copper (Cu) [Fm-3m], Rh-F pair (Rh on Cu's site and F on Cu's site), d = 4.33 Å vs 4.37 Å on the ideal lattice, 1 host neighbor in common, 108-site cell
functional: RPBE on rescaled r2SCAN geometries
remark: the same calculation in r2SCAN missed its lab check on indium's pairs in Cu and Ag
E_bind (> 0 attractive, < 0 repulsive): 0.007 eV

Ru [P63/mmc], Si-F pair (Si on Ru's site and F off-centre on a vacant Ru site), 96-site supercell, 2.38 Å apart, on lattice sites 2.65 Å apart, sharing no host neighbours, F beside 2 Ru
functional: RPBE on rescaled r2SCAN geometries
remark: the same calculation in r2SCAN missed its lab check on indium's pairs in Cu and Ag; may include binding to the vacancy beside F; the interaction reaches far, so further shells and periodic images may matter
E_bind (> 0 attractive, < 0 repulsive): 0.445 eV

molybdenum (Mo) [Im-3m], Cu-N pair (Cu on Mo's site and interstitial N), supercell with 108 lattice sites
functional: RPBE on rescaled r2SCAN geometries
remark: not checked against measurements; the interaction reaches far, so further shells and periodic images may matter
E_bind for the most energetically favourable geometry found (positive if bound): 0.629 eV